First-principles data

amorphous SiO2 with 4.1 OH/nm², band of the Si-H stretch of SiH2 bonded to I and O (2 modes per cell) at the reacting site after the step O-H* + SiH2I2 → O-SiH2I* + HI, 1.5 nm² cell
functional: r2SCAN+rVV10
remark: not checked against measurements; one small patch, and a learned potential made the glass; the product may have lower forms
absolute IR intensity A per cell (E-field perpendicular to the surface): 44 km/mol

(0001)-oriented β-Si3N4 with 6.0 NH2 and 6.0 NH surface species per nm², band of the antisymmetric N-H stretch of hydrogen-bonded NH2 bonded to Si (the higher in wavenumber of 2 such; one mode per cell) at the reacting site after the step N-MoF5* + N2H4 → N-MoF4(NHNH2)* + HF (earlier: MoF6 binds at N-H and loses F as HF; one surface proton had also moved), 1.5 nm² cell
functional: PBEsol
remark: not checked against measurements; the product may have lower forms; rough, from few k-points
IR intensity per cell summed over both in-plane directions: 140 km/mol